Computed values

With DFT (r2SCAN), we obtain for CoNi2 in R-3m a density of 9.23 g/cm³, an energy above competing phases of 27 meV/atom, a cohesive energy of 4.64 eV/atom and a states at Fermi level of 0.92 per eV per atom.

With DFT (r2SCAN), we obtain for CoZnGe in P4/nmm a density of 7.96 g/cm³, an energy above competing phases of 37 meV/atom, a cohesive energy of 3.40 eV/atom and a states at Fermi level of 0.43 per eV per atom.

Calculations on Cs2Ni3PdTe4 in C222 with DFT (r2SCAN) yield a density of 6.40 g/cm³, an energy above competing phases of 87 meV/atom, a cohesive energy of 3.34 eV/atom and a states at Fermi level of 0.37 per eV per atom.

Calculations on LaAgPb2 in P4/mmm with DFT (r2SCAN) yield a density of 9.95 g/cm³, an energy above competing phases of 75 meV/atom, a cohesive energy of 3.54 eV/atom and a states at Fermi level of 0.38 per eV per atom.

With r2SCAN+rVV10, we obtain for Ba2ThAs2Se in P-3m1 a density of 6.18 g/cm³ and a cohesive energy of 5.11 eV/atom.

With DFT (r2SCAN), we obtain for MnP-type iridium monosilicide a density of 12.95 g/cm³, an energy above competing phases of -28 meV/atom, a cohesive energy of 6.61 eV/atom and a states at Fermi level of 0.35 per eV per atom. Experiment gives it a density of 13.1 g/cm³.

With r2SCAN+rVV10, we obtain for Cs2SiAs2 in Ibam a density of 4.22 g/cm³, an energy above competing phases of -95 meV/atom and a cohesive energy of 3.12 eV/atom.

With r2SCAN+rVV10, we obtain for Li2BeGeSe4 in I-4 a density of 4.00 g/cm³, an energy above competing phases of -16 meV/atom and a cohesive energy of 3.67 eV/atom.

With HSEsol, we obtain for Hf2Ti9SbO24 in P2 a density of 5.71 g/cm³ and an energy above competing phases of 49 meV/atom.

Calculations on Tb2MgZrO6 in P2_1/c with r2SCANh yield a density of 7.21 g/cm³ and an energy above competing phases of 42 meV/atom.

Calculations on LiVF6 in P-31c with r2SCAN+U+rVV10 yield a density of 2.90 g/cm³ and an energy above competing phases of 62 meV/atom.

Calculations on MgZnBe3Se3S2 in Cmc21 with r2SCAN+rVV10 yield a density of 3.75 g/cm³ and a cohesive energy of 4.02 eV/atom.

Calculations on Ca3Mg3Te2O12 in R3 with r2SCAN+rVV10 yield a density of 4.26 g/cm³, an energy above competing phases of 69 meV/atom and a cohesive energy of 5.06 eV/atom.

With DFT (r2SCAN), we obtain for Pb3Mg2Nb4O18 in P2_1 a density of 6.64 g/cm³, an energy above competing phases of 38 meV/atom and a cohesive energy of 5.54 eV/atom.

With DFT (r2SCAN), we obtain for Mn2Si3 in P-4c2 a density of 5.15 g/cm³, an energy above competing phases of 153 meV/atom, a cohesive energy of 4.21 eV/atom and a states at Fermi level of 0.14 per eV per atom.

Calculations on 1T-TiSeS in P3m1 with r2SCAN+rVV10 yield a density of 4.25 g/cm³, an energy above competing phases of -3 meV/atom, a cohesive energy of 4.98 eV/atom and a states at Fermi level of 0.11 per eV per atom.